{"formula": "monoclinic PbSn₃O₈", "sg": "Pm", "case": "+1% (001) biaxial strain", "xc": "CAM-B3LYP", "strong optical absorption onset E_onset at 10 μm⁻¹ [eV]": 5.603, "589 nm reflectivity [%]": 9.919, "real refractive index (589 nm)": 1.919, "optical constant k at λ = 589 nm": 0.000, "real refractive index (193 nm)": 2.271, "optical constant k at λ = 193 nm": 0.409}
{"formula": "NiAs-type BaO", "sg": "P63/mmc", "experimental value": "BaO (Fm-3m): refractive index = 1.98 (at 589 nm, made by fusion)", "xc": "evGW0@r²SCAN", "strong optical absorption onset E_onset at 10 μm⁻¹ [eV]": 5.106, "589 nm reflectivity [%]": 11.41, "real refractive index (589 nm)": 2.020, "optical constant k at λ = 589 nm": 0.000, "real refractive index (193 nm)": 2.356, "optical constant k at λ = 193 nm": 0.902}
{"formula": "tetragonal AlLuZnSe₄", "sg": "I4̄", "case": "at 4 gigapascals", "xc": "hybrid DFT (HSE06)", "strong optical absorption onset E_onset at 10 μm⁻¹ [eV]": 3.378, "589 nm reflectivity [%]": 27.02, "real refractive index (589 nm)": 3.165, "optical constant k at λ = 589 nm": 0.000, "real refractive index (193 nm)": 2.198, "optical constant k at λ = 193 nm": 2.346}
{"formula": "delafossite AlAgO₂", "sg": "R3̄m", "case": "uniaxially strained by -0.75% along [112̄0]", "xc": "hybrid DFT (HSE06)", "strong optical absorption onset E_onset at 10 μm⁻¹ [eV]": 4.220, "589 nm reflectivity [%]": 13.34, "real refractive index (589 nm)": 2.151, "optical constant k at λ = 589 nm": 0.000, "real refractive index (193 nm)": 1.838, "optical constant k at λ = 193 nm": 1.268}
{"formula": "SbGaS2Se", "sg": "Cmc21", "xc": "r²SCAN+D3(BJ)", "strong optical absorption onset E_onset at 10 μm⁻¹ [eV]": 2.319, "589 nm reflectivity [%]": 32.35, "real refractive index (589 nm)": 3.629, "optical constant k at λ = 589 nm": 0.174, "real refractive index (193 nm)": 1.586, "optical constant k at λ = 193 nm": 1.796}
{"formula": "TiZr2S5Se", "sg": "Cm", "case": "-2.25% biaxial strain in the (001) plane, other dimensions held", "xc": "r²SCAN+D3(BJ)", "strong optical absorption onset E_onset at 10 μm⁻¹ [eV]": 1.438, "589 nm reflectivity [%]": 40.53, "real refractive index (589 nm)": 3.585, "optical constant k at λ = 589 nm": 1.758, "real refractive index (193 nm)": 1.994, "optical constant k at λ = 193 nm": 1.930}
{"formula": "monoclinic As₄Se₂S₃", "sg": "C2/c", "xc": "r²SCAN+D3(BJ)", "strong optical absorption onset E_onset at 10 μm⁻¹ [eV]": 1.763, "589 nm reflectivity [%]": 35.01, "real refractive index (589 nm)": 3.663, "real refractive index (193 nm)": 1.937, "optical constant k at λ = 193 nm": 1.772}
{"formula": "trigonal NiRbO₆I", "sg": "P312", "xc": "DD-RSH-CAM", "strong optical absorption onset E_onset at 10 μm⁻¹ [eV]": 4.848, "589 nm reflectivity [%]": 10.29, "real refractive index (589 nm)": 1.944, "optical constant k at λ = 589 nm": 0.000, "real refractive index (193 nm)": 1.285, "optical constant k at λ = 193 nm": 0.833}
{"formula": "tetragonal Sr₂TeSe₂", "sg": "I4/mmm", "xc": "PBE0", "strong optical absorption onset E_onset at 10 μm⁻¹ [eV]": 3.168, "589 nm reflectivity [%]": 20.98, "real refractive index (589 nm)": 2.690, "optical constant k at λ = 589 nm": 0.000, "real refractive index (193 nm)": 1.942, "optical constant k at λ = 193 nm": 1.626}
{"formula": "orthorhombic TaSrNO₂", "sg": "Pmc2₁", "case": "uniaxially strained by -2% along [010]", "xc": "DFT-PBEsol", "strong optical absorption onset E_onset at 10 μm⁻¹ [eV]": 2.584, "589 nm reflectivity [%]": 24.44, "real refractive index (589 nm)": 2.904, "optical constant k at λ = 589 nm": 0.361, "real refractive index (193 nm)": 1.701, "optical constant k at λ = 193 nm": 1.200}
{"formula": "monoclinic Cu₂MgSiTe₃S", "sg": "Pc", "xc": "mBJ", "strong optical absorption onset E_onset at 10 μm⁻¹ [eV]": 2.203, "589 nm reflectivity [%]": 29.01, "real refractive index (589 nm)": 3.289, "optical constant k at λ = 589 nm": 0.367, "real refractive index (193 nm)": 2.053, "optical constant k at λ = 193 nm": 1.890}
{"formula": "trigonal SnCd₃Pb₂S₆", "sg": "P3m1", "case": "in the unit cell of Pb₂Cd₃SnSe₆", "xc": "hybrid DFT (HSE06)", "remark": "doubtful: a control may not isolate what it is meant to, or may not be quite as described", "strong optical absorption onset E_onset at 10 μm⁻¹ [eV]": 2.131, "589 nm reflectivity [%]": 35.72, "real refractive index (589 nm)": 3.923, "optical constant k at λ = 589 nm": 0.417, "real refractive index (193 nm)": 1.258, "optical constant k at λ = 193 nm": 1.676}
{"formula": "rhombohedral Lu₂S₃", "sg": "R3̄m", "xc": "HSE06+D3(BJ)", "strong optical absorption onset E_onset at 10 μm⁻¹ [eV]": 3.814, "589 nm reflectivity [%]": 17.92, "real refractive index (589 nm)": 2.468, "optical constant k at λ = 589 nm": 0.000, "real refractive index (193 nm)": 2.272, "optical constant k at λ = 193 nm": 1.691}
{"formula": "orthorhombic Ta₂LuYN₄O₂", "sg": "Fmm2", "case": "in the unit cell of LaLuTa₂N₄O₂", "xc": "hybrid DFT (HSE06)", "strong optical absorption onset E_onset at 10 μm⁻¹ [eV]": 2.541, "589 nm reflectivity [%]": 29.07, "real refractive index (589 nm)": 3.340, "optical constant k at λ = 589 nm": 0.040, "real refractive index (193 nm)": 2.124, "optical constant k at λ = 193 nm": 1.559}
{"formula": "trigonal Ga₃Cd₃Si₂SbO₁₄", "sg": "P321", "xc": "DFT (r2SCAN)", "strong optical absorption onset E_onset at 10 μm⁻¹ [eV]": 4.421, "589 nm reflectivity [%]": 9.505, "real refractive index (589 nm)": 1.891, "optical constant k at λ = 589 nm": 0.000, "real refractive index (193 nm)": 2.033, "optical constant k at λ = 193 nm": 0.438}
{"formula": "rhombohedral Pb₂KLiCl₆", "sg": "R3", "xc": "DFT-PBEsol", "strong optical absorption onset E_onset at 10 μm⁻¹ [eV]": 3.671, "589 nm reflectivity [%]": 13.38, "real refractive index (589 nm)": 2.153, "optical constant k at λ = 589 nm": 0.000, "real refractive index (193 nm)": 1.342, "optical constant k at λ = 193 nm": 0.936}
{"formula": "monoclinic Ta₂O₅", "sg": "C2/m", "case": "at 12 gigapascals", "experimental value": "Ta2O5 (phase not stated) at ambient pressure: refractive index = 2.28 (at 400 nm)", "xc": "TPSS", "strong optical absorption onset E_onset at 10 μm⁻¹ [eV]": 3.385, "589 nm reflectivity [%]": 18.18, "real refractive index (589 nm)": 2.486, "optical constant k at λ = 589 nm": 0.001, "real refractive index (193 nm)": 1.953, "optical constant k at λ = 193 nm": 1.209}
{"formula": "tetragonal Sn₂VO₆", "sg": "P4₂/mnm", "xc": "DFT-PBEsol", "remark": "not the ground state", "strong optical absorption onset E_onset at 10 μm⁻¹ [eV]": 2.489, "589 nm reflectivity [%]": 24.36, "real refractive index (589 nm)": 2.940, "optical constant k at λ = 589 nm": 0.151, "real refractive index (193 nm)": 1.964, "optical constant k at λ = 193 nm": 1.175}
{"formula": "trigonal SrSbAsO₆", "sg": "P312", "case": "[11̄00]–[0001] shear strain: +4.5%", "xc": "DFT-PBEsol", "strong optical absorption onset E_onset at 10 μm⁻¹ [eV]": 4.161, "589 nm reflectivity [%]": 11.19, "real refractive index (589 nm)": 2.005, "optical constant k at λ = 589 nm": 0.000, "real refractive index (193 nm)": 1.941, "optical constant k at λ = 193 nm": 0.231}
{"formula": "Mg2Hg3Te5", "sg": "I-4m2", "xc": "revM06", "strong optical absorption onset E_onset at 10 μm⁻¹ [eV]": 2.920, "589 nm reflectivity [%]": 21.84, "real refractive index (589 nm)": 2.755, "optical constant k at λ = 589 nm": 0.000, "real refractive index (193 nm)": 2.604, "optical constant k at λ = 193 nm": 0.995}
{"formula": "rhombohedral Al₂Zn₃S₅Se", "sg": "R3", "case": "(0001) biaxial strain, ε_∥ = +3%, ε_⊥ = 0", "xc": "DFT-PBEsol", "strong optical absorption onset E_onset at 10 μm⁻¹ [eV]": 3.319, "589 nm reflectivity [%]": 21.52, "real refractive index (589 nm)": 2.730, "optical constant k at λ = 589 nm": 0.019, "real refractive index (193 nm)": 2.404, "optical constant k at λ = 193 nm": 1.897}
{"formula": "orthorhombic Ga₂MgTe₄", "sg": "Fmm2", "xc": "HSE12", "strong optical absorption onset E_onset at 10 μm⁻¹ [eV]": 2.626, "589 nm reflectivity [%]": 25.51, "real refractive index (589 nm)": 3.029, "optical constant k at λ = 589 nm": 0.180, "real refractive index (193 nm)": 2.276, "optical constant k at λ = 193 nm": 2.139}
{"formula": "cubic RbCs₂AsF₆", "sg": "Fm3̄m", "xc": "HSEsol", "strong optical absorption onset E_onset at 10 μm⁻¹ [eV]": 5.767, "589 nm reflectivity [%]": 5.219, "real refractive index (589 nm)": 1.592, "optical constant k at λ = 589 nm": 0.000, "real refractive index (193 nm)": 1.684, "optical constant k at λ = 193 nm": 1.238}
{"formula": "rock salt ZnS", "case": "-0.8% (001) biaxial strain", "experimental value": "unstrained ZnS (phase not stated): refractive index = 2.37 (bulk value)", "xc": "DFT (r2SCAN)", "strong optical absorption onset E_onset at 10 μm⁻¹ [eV]": 2.990, "589 nm reflectivity [%]": 27.86, "real refractive index (589 nm)": 3.236, "optical constant k at λ = 589 nm": 0.000, "real refractive index (193 nm)": 1.814, "optical constant k at λ = 193 nm": 2.463}